Simulation summary

PBEsol (partly with r²SCAN force constants) + T-matrix and Boltzmann transport gives the Hf_Zn defect in ZnInGaO4 in R3m (ordered model, charge +2, no free-carrier scattering, 1e20 defects/cm³, averaged over directions) (remark: the same calculation in r2SCAN missed its lab check on dopants that give free carriers; the defect's scattering is probably a little low; the real, disordered material conducts heat much less well) a lattice thermal conductivity at 300 K (with only the defect's force-constant change) of 21.1 W/(m K).
ωB97M-V/SMD//B3LYP-D4 gives the aqueous cleavage of the Si-Si bond of Si(SiH3)2(OH)-SiH3 (a cluster model of silicon) by HF2⁻ (4 further explicit waters, etchant at 1 mol/L, associative path) (remark: this method missed its lab check) a gas-phase electronic part of the Gibbs energy barrier at 25 °C of -22.3 kJ/mol, a continuum solvation part of the Gibbs energy barrier at 25 °C of 45.3 kJ/mol, a zero-point part of the Gibbs energy barrier at 25 °C of -5.5 kJ/mol, a thermal enthalpy part of the Gibbs energy barrier at 25 °C of -1.6 kJ/mol and an entropic (-TΔS) part of the Gibbs energy barrier at 25 °C of 56.8 kJ/mol.
HSE06-D3(BJ)//r²SCAN+rVV10 predicts that the etch step (*O)2Si(OH)2 + FNO(g) → (*O)2SiF(OH) + OH(NO)(g) (FNO replacing OH) on α-quartz SiO2(0001) with 9.7 geminal silanols per nm² (1.44 nm² cell) (remark: r2SCAN+rVV10 missed its lab check on barriers; a lower path may exist) has an activation barrier (from the adsorbed state) of 0.61 eV, a transition-state energy (relative to the separated reactants) of 0.42 eV, a reverse barrier (from the adsorbed products) of 1.04 eV and an overall barrier (largest rise from any state to a later one, desorption included) of 0.64 eV.
DD-r²SCAN gives the C_O–H_i pair in m-HfO2 (on the O site with 3 Hf neighbours at a mean 2.08 Å, net spin 0 μB at charge +3 and 1 μB at charge +2, in a metastable form at charge +2) (remark: it has rearranged away from the named sites; one charge is never the lowest (negative U); the host also self-traps holes; such values missed their lab check) a vertical emission energy if radiative (hole capture at charge +2) of 3.79 eV and a vertical photoionization energy (hole release from charge +3) of 6.13 eV.
CCSD(T)//ωB97X-D3(BJ) predicts that the gas-phase dissociation NbO(NH2)2 → Nb(NH2)2 + O (remark: not checked against measurements; some of this molecule's thresholds have a large triples correction) has a bond dissociation energy at 0 K of 7.99 eV.
harmonic transition-state theory on r²SCAN+rVV10//rev-vdW-DF2 gives the reaction HCOOH* + O* → HCOO* + OH* on Ru(0001) precovered with 11.8 O per nm² (1.02 nm² cell) (remark: the same calculation in rev-vdW-DF2 missed its lab check on clean surfaces' barriers) a log10 of the forward rate constant in s⁻¹ (200 °C, per site at unit coverages) of 6.5, a log10 of the forward rate constant in s⁻¹ (300 °C, per site at unit coverages) of 7.5, a log10 of the forward rate constant in s⁻¹ (400 °C, per site at unit coverages) of 8.2 and a log10 of the backward rate constant in s⁻¹ (300 °C, per site at unit coverages) of 6.9.
optB88-vdW//rev-vdW-DF2 predicts that the reaction AlH(N(CH3)2)* → AlH* + N(CH3)2* on Al-terminated γ-TiAl(110) (remark: the same calculation in rev-vdW-DF2 missed its lab check) has an activation barrier from the adsorbed reactant of 0.74 eV.
LDA on r²SCAN+rVV10 geometries gives a wurtzite-phase AlN(0001) film with top and bottom RuAl(110) electrodes shorted together (8 cation planes thick, CsCl-type RuAl strained to fit the film, abrupt single-domain model) (remark: the same calculation in r2SCAN+rVV10 missed its lab check; the electrode is strained by up to 6.2%; an electrode reconstructed; includes any change in the interface's bonding) a change in the electron barrier on polarization switching (pointing away from the electrode minus toward it) of -0.28 eV.
PBEsol predicts that NiSi2(112) surface (fluorite structure, unreconstructed, terrace ending in a whole Si-Ni-Si layer, vicinal to (111), second lowest-energy edge termination in PBEsol at midway chemical potentials, whose least coordinated atom is Si with 5 neighbours, with 1 more Si atom per period than the crystal and its terraces would have) (remark: not checked against measurements) has a work function of 4.70 eV.
optB88-vdW//rev-vdW-DF2 gives NH2 surface species on a CoSi2(111) slab with silicon termination (remark: the same calculation in rev-vdW-DF2 missed its lab check) a formation energy (against NH3(g) and H2(g)) of -0.85 eV.
r2SCAN gives Si3Ge (P-4m2) with Ga on 6.25% of the Ge sites (7.5×10²⁰ cm⁻³) (ordered alloy, periodic array of neutral dopants, at the undoped r2SCAN lattice, no spin-orbit coupling) (remark: not checked against measurements) a dopant scattering potential for holes (rms matrix element times cell volume, between states 0.57 Å⁻¹ apart and 0.32 eV from the band edge) of 72 eV Å³.
r²SCAN+rVV10 predicts that a neutral As atom on Si's site in SiC (4H polytype, (0001) face, H-covered) (0.98 nm² cell) (remark: this method missed its lab check; a state is metallic, and so sensitive to the k-mesh) has a segregation energy from the fifth atomic layer to the top atomic layer (negative if favourable) of -0.23 eV, a segregation energy from the fifth atomic layer to the third atomic layer (negative if favourable) of -0.01 eV and a segregation energy from the fifth atomic layer to the top atomic layer, with that site's H gone to the gas as ½ H2 (negative if favourable) of -2.27 eV.
optB88-vdW//rev-vdW-DF2 predicts that the reaction Al(CH3)2* + MoF6* → Al(CH3)2F* + MoF5* on Mo(111) (remark: the same calculation in rev-vdW-DF2 missed its lab check; a lower minimum lies just before the saddle; the top lies below the separated reactants or products) has an activation barrier from the separately adsorbed reactants of -1.02 eV.
HSE06 on r²SCAN geometries predicts that an In atom (neighbours O at 2.09, 2.13, 2.14, 2.15 and 2.24 Å; nearest metal Ga at 2.98 Å; 2.21 Å from the defect) at an O vacancy (charge +1; the missing O was bonded to 1 In and 2 Ga; nearest metals Ga at 1.7 Å, Ga at 2.2 Å, In at 2.2 Å, In at 3.2 Å and Ga at 3.2 Å) in a-In-Ga-O (cation ratio In:Ga = 3:1) (remark: a learned potential made the glass; this form is never the stable one in HSE06) has a net s spin on the atom (in its PAW sphere) of 0.013 electrons, a net p spin on the atom (in its PAW sphere) of 0.022 electrons and a net d spin on the atom (in its PAW sphere) of 0.016 electrons.
RPBE//rev-vdW-DF2 predicts that the surface reaction cyclo[CH(SiI3)CHCHCHCH]* → (C5H5)* + SiI3* over the Co/Si-terminated (100) plane of CoSi (remark: not checked against measurements) has a reaction energy (each species adsorbed separately) of -1.41 eV.
PBEsol gives TiO2:Al (rutile, 2 Al_Ti + 1 V_O in 16 f.u.) (lowest arrangement found, (001) film at 0% biaxial strain, space group Cm, the ideal rutile cell's axes a ≤ b) (remark: not checked against measurements; functionals disagree on whether it's polar; the cell is polar, so this may be a frozen ferroelectric's response; undoped rutile TiO2 comes out much too soft; includes local shifts around the defects) an ionic polarization from formal charges of 10.4 μC/cm².
HSE06 gives near-interface oxygen vacancy in a-Al2O3/a-InGaZnO4 (5.1 Å into the amorphous InGaZnO4 from interface 2, at a site bonded to 2 In + 2 Zn) (remark: one site in one model; a metastable level; the glass itself may hold the carrier; not converged with the cell's size; this method missed its lab check; includes rebonding) a vertical level above valence band of amorphous InGaZnO4 (charge +1 to 0) of 3.02 eV, a relaxation energy after the vertical transition (charge +1 to 0) of 1.00 eV, a vertical level above valence band of amorphous InGaZnO4 (charge 0 to +1) of 0.90 eV, a relaxation energy after the vertical transition (charge 0 to +1) of 1.12 eV and a mass-weighted displacement ΔQ between the charge states (+1/0) of 5.6 amu^½ Å.
r²SCAN-D4//ωB97X-D3(BJ) gives the gas-phase electron-impact dissociative ionization SnH2I + e⁻ → H⁺ + SnHI + 2e⁻ (remark: not checked against measurements) a thermochemical threshold energy at 0 K of 15.32 eV.
r²SCAN ΔSCF on r²SCAN+rVV10 geometries predicts that a surface N atom (bonded to 2 H and Ga; accepting 2 H bonds from N, donating an H bond to N; level with the surface's top heavy atom; one of 6 alike) of NH2/H-terminated GaN(10-10) (one NH2 on each top-layer Ga, one H on each top-layer N) (remark: its lab check passed, but had no case like this) has a core-level N 1s binding energy (from the vacuum level, calibrated to one measured line) of 401.96 eV, a core-level N 1s binding-energy shift (relative to the substrate's own line) of 0.88 eV, an initial-state part of the N 1s shift (relative to the substrate's own line) of -0.54 eV and a final-state (screening) part of the N 1s shift (relative to the substrate's own line) of 1.42 eV.
r²SCAN+rVV10 predicts that the reaction SiHCl3(g) → SiHCl2* + Cl* (dissociative adsorption) at the two atoms of one dimer (bare Si and bare Si) on hydrogen-passivated (2×1) reconstruction of the silicon (001) surface, outside the reaction site (2.36 nm² cell) has a Si-Si distance at the transition state (a bond that the reaction forms) of 3.09 Å, a Cl-Si distance at the transition state (a bond that the reaction forms) of 2.42 Å, a Si-Cl distance at the transition state (a bond that the reaction breaks) of 2.16 Å and a lower bound on the transition state's imaginary frequency of 98 cm-1.
rev-vdW-DF2 predicts that CH3CH adsorbed on N/Ti-terminated TiN(100) has a shortest bond from adsorbate C to surface N of 1.46 Å, a shortest bond from adsorbate C to surface Ti of 2.17 Å, a longest C-H bond length within the adsorbate of 1.13 Å and a C-C bond length within the adsorbate of 1.52 Å.
ωB97M-V/SMD//B3LYP-D4 with no outer waters predicts that aqueous [TaOF4(OH)]²⁻ (octahedral, singlet) has an intrinsic atomic orbital charge on Ta of 2.00 e, a mean intrinsic atomic orbital charge per F ligand of -0.64 e, an intrinsic atomic orbital charge on the hydroxide ligand of -0.51 e, an intrinsic atomic orbital charge on the oxo ligand of -0.92 e and an intrinsic atomic orbital charge on the most positive H of 0.390 e.
RPBE//rev-vdW-DF2 gives CH3NCH2 adsorbed on Si-terminated MnP-type RhSi(011) (axes b < a < c) (remark: the same calculation in rev-vdW-DF2 missed its lab check on binding energies) a harmonic free energy of adsorption at 10 Pa (200 °C) of 0.52 eV, a harmonic free energy of adsorption at 10 Pa (300 °C) of 0.77 eV and a harmonic free energy of adsorption at 10 Pa (400 °C) of 1.01 eV.
r2SCAN gives Ag at the fcc Cu Σ5 (310)[001] symmetric tilt GB (one solute atom per 0.81 nm²) (remark: only its sign was checked against measurements) a Rice-Wang change in the work of separation per solute atom (negative if embrittling) (solute at its most stable site on either fracture surface) of -0.06 eV and a change in the work of separation per area (solute at its most stable site on either fracture surface) of -0.01 J/m².
r²SCAN+rVV10 predicts that the reaction Ti-O + H2O → Ti-OH + H-O of one molecule with one Ti-O bond in TiO2 in the amorphous state (at one 1.92 Å bond picked for a low transition state, with the attacked Ti bonded to 5 O, and the leaving O to 3 Ti at angles of 105° and 114° to the bond, with the molecule beside it, before it reacts) (remark: a learned potential made the glass; other bonds change too) has a distance from the attacked Ti to the leaving O of 1.92 Å, a distance from the attacked Ti to the molecule's O of 2.53 Å, a distance from the molecule's O to the transferred H of 0.99 Å and a distance from the leaving O to the transferred H of 2.20 Å.
r2SCAN gives ZrNi2Al5 in I4/mmm (remark: not checked against measurements) a squared Drude plasma energy (along a) of 22.3 eV² and a squared Drude plasma energy (along c) of 8.11 eV².
HSE06 predicts that the V_B–H_i pair in cubic BAs (in its lowest form at each charge) (remark: not checked against measurements) has a lowest principal value of the elastic dipole (positive if it expands the crystal) (charge -1, Fermi level at the valence band top) of -3.9 eV, a middle principal value of the elastic dipole (positive if it expands the crystal) (charge -1, Fermi level at the valence band top) of 2.7 eV and a highest principal value of the elastic dipole (positive if it expands the crystal) (charge -1, Fermi level at the valence band top) of 5.8 eV.
ωB97X-D3(BJ) predicts that gaseous LuH2 (name: lutetium dihydride) has a Lu-H distance (center to ligand) of 1.930 Å and a H-Lu-H angle of 119 degrees.
HSE06 on r²SCAN geometries predicts that a Ga atom (bonded to 4 O; 3.74 Å from the defect) at an O vacancy holding two H (charge 0; as two H on metals; the missing O was bonded to 1 In and 2 Ga; nearest metals Ga at 1.8 Å, In at 2.1 Å, Ga at 2.5 Å, Zn at 3.3 Å and Ga at 3.4 Å) in amorphous mixed oxide of indium, gallium and zinc in the atomic proportions 2:3:1 (remark: such values missed their lab check; a learned potential made the glass) has a quadrupole coupling C_Q of ⁷¹Ga of 29.6 MHz.
LAK gives covellite CuS (r2SCAN structure) a product ρλ of resistivity and mean free path (constant mean free path, along a) of 15.6 ×10⁻¹⁶ Ω m², a product ρλ of resistivity and mean free path (constant mean free path, along c) of 119 ×10⁻¹⁶ Ω m² and a product ρλ of resistivity and mean free path (constant mean free path, from the conductivity's mean over directions) of 22.0 ×10⁻¹⁶ Ω m².
r²SCAN-D4//PBE0-D3(BJ) predicts that the gas-phase reaction GeCl2(PH3) → GeCl2 + PH3 (remark: not checked against measurements) has a bond dissociation enthalpy at 298 K of 45.2 kJ/mol.
HSE06 predicts that the As_Si–V_C pair in 4H-SiC (4H polytype, charge 0, spin 1/2, on the hexagonal site of Si and the quasi-cubic site of C, about Cs symmetry, nucleus: Si with 3 C at 1.87 to 1.98 Å, 3.04 Å from the atom with the most spin, mean of 2 alike) has a net spin on the atom (in its Voronoi cell) of 0.077 electrons, a net s spin on the atom (in its PAW sphere) of 0.004 electrons, a net p spin on the atom (in its PAW sphere) of 0.009 electrons and a net d spin on the atom (in its PAW sphere) of 0.011 electrons.